[r²SCAN] K2SbF5 (Cmcm), (001) surface, ending in 2 F over K2SbF: outward shift δz of outer F atoms with respect to mid-slab = -0.34 angstrom
[r²SCAN+U] ilmenite-type CoTiO3, (10-11) surface plane, O-terminated, with Co beneath: outward shift δz of outer O atoms with respect to mid-slab = -0.07 angstrom